Compound, System, Theory, Remark, Transition level above valence band of amorphous In2O3 (+2/+1) [eV], Transition level above valence band of amorphous In2O3 (+2/0) [eV]
oxygen vacancy near the a-HfO2/a-In2O3 interface, "distance to interface 1 = 5.4 Å, in a-HfO2, Hf coordination number 2", r²SCAN, one site in one model; one charge is only metastable; a nearby site is lower; a lower state of another sort isn't counted; not converged with the cell's size; a lower structure may be missing; the same calculation in HSE06 missed its lab check, 2.97, 2.63